Calculated properties

Crystal & Case & Functional & Remark & XPS chemical shift of C 1s with respect to C bound to 2 H, C and Al in gaseous triethylaluminium [eV] \\
\hline
dried amorphous SiO2 substrate with exposed, strained silicon sites and 1.4 × 10¹⁴ free OH groups per cm² & C atom (in C2H5; bonded to 2 H and C, and to Si of the surface) of reacted AlEt3 (split into C4H10Al (on O) and C2H5 (on Si)), coverage 0.69 per nm² & PBEsol ΔSCF on r²SCAN+rVV10 geometries & not checked against measurements; one small patch, and a learned potential made the glass; the surface is metastable, as it has a lower form; other products may be lower & 0.86 \\